Calculated properties

| crystal | space group | case | functional | remark | result |
|---|---|---|---|---|---|
| Co2Cu(110) | I4/mmm | 5.4 Å slab | EAM (force field) | - | surface formation energy 1.90 J m-2 |
| AlTaO4 | C2/m | (110) surface, 10.9 Å film | PBE | - | calculated band-gap energy 3.76 eV |
| LiC | Immm | (100) surface, 7.3 Å film | r2SCAN | - | mean nearest-neighbour distance 1.708 Å; slab thickness between the outermost nuclei 5.288 Å; shortest nearest-neighbor distance 1.250 Å |
| AgP2BiSe6 | R-3 | sheet, 4 layers | HSE06@PBE | - | conduction band minimum below the vacuum level 3.84 eV |
| Si6GeC5 | P31m | neutral point defect H_i, 36-atom host supercell | LDA | doubtful: the moment doesn't fit the electron count, so bands are partly filled on this k-mesh | total magnetization of the cell 0.682 μB; maximum site-projected spin moment 0.150 μB |
| Sn5S7Se3 | Cm | nanosheet, number of layers: 1 | PBE+D3(BJ) | - | mean nearest-neighbour distance 2.606 Å; thickness between the outermost atoms 3.354 Å; length of lattice vector a 3.720 Å; cell parameter along the b axis 32.08 Å |
| InCu3O2 | P2 | - | MACE-MPA-0+D3(BJ) (machine-learned potential) | - | enthalpy of formation -0.45 eV atom⁻¹ |
| Ga5P4As(11-20) | R3m | 3.9 Å slab | MACE-MPA-0 (machine-learned potential) | - | surface formation energy 0.63 J m-2 |